First-principles data

We ran DFT-LDA on Cr2FePtNi2 (P4mm) and found that its electronic density of states near the Fermi level (within about 0.2 eV) is 1.132 states/eV per atom, its electron spin polarization in an energy window around EF is -8.45 % and its maximum site-projected spin moment is 2.409 Bohr magnetons.

We ran DFT (PBEsol) on In3 S1 Sc4 (#65) and found that its electronic density of states near the Fermi level (within about 0.2 eV) is 0.542 states/eV per atom.